DFT results

compound, case, theory, remark, co-adsorption energy of both molecules before reaction (negative if bound) [eV], reaction energy (from the separated reactants to the separated products) [eV], "reaction energy (from the separated reactants to the adsorbed products, before desorption) [eV]", desorption energy of the gaseous product [eV]
α-cristobalite SiO2(101) with a single-silanol density of 4.9 × 10^14 cm⁻², "etch step (*NH)(*O)2SiF + HF(g) + H2O(g) → (*O)2SiF2···*NH2 + H2O(g) (HF adding across the Si-N back bond, with H2O as the proton's relay; NH in place of one of the site's O neighbours), A = 1.63 nm² per surface cell", rev-vdW-DF2//r²SCAN+rVV10, not checked against measurements, -1.15, -0.43, -0.88, 0.45